r2SCAN+D3(BJ) predicts that Zr substituting for Bi in CuBiSCl2 [Cmcm] (16.7% Zr) has a lattice parameter a of 4.012 Å, a length of lattice vector b of 12.55 Å, a unit-cell parameter c of 8.397 Å, an average distance from the impurity site to the 4 nearest atoms of 2.695 Å and an atomic volume change ΔΩ/Ω0 of -0.810 %.

r²SCAN predicts that Ru at the In position (Ru_{In}) (site 4 of 6) in In₃P₂As [No. 8] (16.7% Ru-doped) has a lattice parameter a of 15.33 Å, a length of lattice vector b of 4.185 Å, a unit-cell parameter c of 9.773 Å, an average distance from the impurity site to the 4 nearest atoms of 2.320 Å and an atomic volume change ΔΩ/Ω0 of -5.699 %.

GGA-PBEsol gives Zn at the Mg position (Zn_{Mg}) in MgGaAlO₄ [No. 74] (1/4 substitution) a lattice parameter a of 5.779 Å, a length of lattice vector b of 5.856 Å, a unit-cell parameter c of 8.252 Å, an average distance from the impurity site to the 4 nearest atoms of 1.962 Å and an atomic volume change ΔΩ/Ω0 of -0.097 %.

rev-vdW-DF2 predicts that ordered GeS₀.₁₂₅Se₀.₆₂₅Te₀.₂₅ [No. 6] has a lattice parameter a of 8.815 Å, a length of lattice vector b of 3.952 Å, a unit-cell parameter c of 12.00 Å, a density ρ of 5.386 g/cm3, a nearest-neighbor distance averaged over all atoms of 2.587 Å and an angle between the a and c axes of the conventional cell of 111.3 degrees.

GGA-PBEsol gives Ge substituting for In (next to 1 As and 3 P) in In2PAs [P3m1] (5.56% Ge) a lattice parameter a of 4.227 Å, a unit-cell parameter c of 6.892 Å, an average distance from the impurity site to the 4 nearest atoms of 2.460 Å and an atomic volume change ΔΩ/Ω0 of -0.322 %.

GGA-PBEsol predicts that Bi at the Te position (Bi_{Te}) in rocksalt PbTe [No. 225] (1/16 substitution) has a lattice parameter a of 6.421 Å, an average distance from the impurity site to the 6 nearest atoms of 3.186 Å and an atomic volume change ΔΩ/Ω0 of -0.498 %.

GGA-PBEsol gives O at the N position (O_{N}) (next to 2 Hf and 4 Ti) in ordered Hf₀.₂₅Ti₀.₇₅N [No. 12] (12.5% O-doped) a lattice parameter a of 10.02 Å, a length of lattice vector b of 3.039 Å, a unit-cell parameter c of 5.287 Å, an average distance from the impurity site to the 6 nearest atoms of 2.232 Å and an atomic volume change ΔΩ/Ω0 of 0.388 %.

GGA-PBEsol predicts that Na3CaLuSe4 [P-43m] has a lattice parameter a of 6.434 Å.

GGA-PBE predicts that Si at the B position (Si_{B}) in Al₃BSb₂As₂ [No. 25] (1/4 substitution) has a lattice parameter a of 4.072 Å, a length of lattice vector b of 4.139 Å, a unit-cell parameter c of 11.67 Å, an average distance from the impurity site to the 4 nearest atoms of 2.605 Å and an atomic volume change ΔΩ/Ω0 of 2.422 %.

r2SCAN+D3(BJ) gives ordered MgI₁.₂₅Br₀.₇₅ [No. 8] a lattice parameter a of 13.91 Å, a length of lattice vector b of 8.075 Å, a unit-cell parameter c of 6.772 Å, a density ρ of 4.244 g/cm3, a nearest-neighbor distance averaged over all atoms of 2.780 Å and an angle between the a and c axes of the conventional cell of 91.92 degrees.

GGA-PBEsol predicts that N at the O position (N_{O}) (6-fold site) in Sr₂HfRuO₆ [No. 87] (16.7% N-doped) has a lattice parameter a of 5.609 Å, an average distance from the impurity site to the 2 nearest atoms of 1.987 Å and an atomic volume change ΔΩ/Ω0 of 0.666 %.

r2SCAN+D3(BJ) gives Bi at the Ti position (Bi_{Ti}) in TiMoS₃Se [No. 156] (1/4 substitution) a lattice parameter a of 3.316 Å, a unit-cell parameter c of 12.50 Å, an average distance from the impurity site to the 6 nearest atoms of 2.725 Å and an atomic volume change ΔΩ/Ω0 of 3.702 %.

r2SCAN+rVV10 predicts that Al substituting for Hf in HfSnS4 [P-3m1] (1 in 4) has a lattice parameter a of 3.630 Å, a unit-cell parameter c of 11.56 Å, an average distance from the impurity site to the 6 nearest atoms of 2.452 Å and an atomic volume change ΔΩ/Ω0 of -2.875 %.

PBE+D3(BJ) predicts that I substituting for S in SbTaS2Se2 [P-6m2] (12.5% I) has a lattice parameter a of 3.504 Å, a unit-cell parameter c of 12.91 Å, an average distance from the impurity site to the 3 nearest atoms of 3.132 Å and an atomic volume change ΔΩ/Ω0 of 4.886 %.

r²SCAN predicts that CoCr₂O₄ [No. 141] has a lattice parameter a of 5.884 Å and a unit-cell parameter c of 8.329 Å.

GGA-PBEsol gives Ge at the N position (Ge_{N}) (site 4 of 4) in α-Si₃N₄ (1/16 substitution) a lattice parameter a of 7.917 Å, a unit-cell parameter c of 5.644 Å, an average distance from the impurity site to the 3 nearest atoms of 2.245 Å and an atomic volume change ΔΩ/Ω0 of 3.887 %.

GGA-PBEsol predicts that Ti at the Ge position (Ti_{Ge}) in rutile GeO₂ [No. 136] (1/8 substitution) has a lattice parameter a of 4.450 Å, a unit-cell parameter c of 2.896 Å, an average distance from the impurity site to the 6 nearest atoms of 1.938 Å and an atomic volume change ΔΩ/Ω0 of 1.433 %.

GGA-PBE gives Ni substituting for Co (next to 12 Co) in Co3Cu [P-6m2] (16.7% Ni) a lattice parameter a of 2.499 Å, a unit-cell parameter c of 8.251 Å, an average distance from the impurity site to the 12 nearest atoms of 2.484 Å and an atomic volume change ΔΩ/Ω0 of 0.177 %.

r²SCAN predicts that In substituting for Au in beta-Ti3Au [Pm-3n] (1 in 8) has a lattice parameter a of 5.104 Å, an average distance from the impurity site to the 12 nearest atoms of 2.903 Å and an atomic volume change ΔΩ/Ω0 of 1.034 %.

GGA-PBEsol predicts that As at the Si position (As_{Si}) in CoNiSi₄ [No. 123] (12.5% As doping, -1% biaxial strain in the (001) plane) has a lattice parameter a of 3.733 Å, a unit-cell parameter c of 5.520 Å, an average distance from the impurity site to the 4 nearest atoms of 2.340 Å and an atomic volume change ΔΩ/Ω0 of 1.985 %.

rev-vdW-DF2 predicts that SnBi₄Te₇ [No. 164] has a lattice parameter a of 4.439 Å and a unit-cell parameter c of 24.13 Å. As measured, it has a = 4.39 Å (trigonal).

GGA-PBEsol gives MgZn3O4 [Imm2] a lattice parameter a of 3.439 Å, a length of lattice vector b of 8.797 Å, a unit-cell parameter c of 5.946 Å, a density ρ of 5.252 g/cm3, a nearest-neighbor distance averaged over all atoms of 1.977 Å and a closest atom–atom distance of 1.957 Å.

GGA-PBE predicts that α-WB [No. 141] has a lattice parameter a of 3.143 Å, a unit-cell parameter c of 16.98 Å, a density ρ of 15.41 g/cm3, a nearest-neighbor distance averaged over all atoms of 2.111 Å and a closest atom–atom distance of 1.894 Å. In the lab, WB (I41/amd) shows a = 3.115, c = 16.93 Å (α, MoB type) and a density of 15.734 g/cm³ (X-ray density).

GGA-PBE gives Pt₄Pd₂Si₃ [No. 38] a lattice parameter a of 3.568 Å, a length of lattice vector b of 11.01 Å, a unit-cell parameter c of 6.733 Å, a density ρ of 13.53 g/cm3, a nearest-neighbor distance averaged over all atoms of 2.456 Å and an average bond length from Pd to its 12 closest atoms of 2.750 Å.